Calculated properties

compound, system, theory, remark, "log10 of the defect's diffusivity in cm²/s (charge +2, at 100 °C)", "log10 of the defect's diffusivity in cm²/s (charge +2, at 200 °C)", "log10 of the defect's diffusivity in cm²/s (charge +2, at 300 °C)", "log10 of the defect's diffusivity in cm²/s (charge +2, at 400 °C)"
a-InGaZnO4 containing one V_O (cooling rate = 3 K/ps), "structure 8, 168 atoms per cell", DD-PBE0 + transition-state theory with r²SCAN prefactors, a learned potential made the glass; not checked against measurements; corrected for the glass's own relaxation, -23.5, -18.8, -15.8, -13.7